Computed values

1. CdTe (F-43m), slip by 1/6[11-2] on (111), in the glide set, under 3% tensile strain along the plane's normal, counting the work against that constant stress: r²SCAN slip vector magnitude 2.677 Å
2. Ru (Fm$\bar{3}$m, no. 225), γ-line for a rigid shift of 1/2[110] on the (001) plane: r²SCAN slip vector magnitude 2.677 Å
3. AlAs (F$\bar{4}$3m, no. 216), γ-line for a rigid shift of 1/2[1$\bar{1}$0] on the (111) plane, on the shuffle plane, electron density n$_e$ = 2×10²⁰ /cm³ (free carriers): r²SCAN slip vector magnitude 4.016 Å
4. CuAu (P4/mmm), slip by 1/2[10-1] on (111): r²SCAN slip vector magnitude 2.690 Å
5. Be (P6$_3$/mmc, no. 194), γ-line for a rigid shift of 1/3[$\bar{1}$2$\bar{1}$0] on the (10$\bar{1}$0) plane: r²SCAN slip vector magnitude 2.262 Å
6. Re (P6$_3$/mmc, no. 194), γ-line for a rigid shift of 1/3[$\bar{1}$$\bar{1}$23] on the (11$\bar{2}$2) plane: r²SCAN slip vector magnitude 5.245 Å
7. Ti (P6$_3$/mmc, no. 194), γ-line for a rigid shift of 1/3[$\bar{1}$2$\bar{1}$0] on the (10$\bar{1}$0) plane, stretched by 3% perpendicular to the plane, with the work term for that constant stress included: r²SCAN slip vector magnitude 2.936 Å
8. ZnS (F-43m), slip by 1/6[11-2] on (111), in the glide set, with 2×10²⁰ free holes per cm³: r²SCAN slip vector magnitude 2.201 Å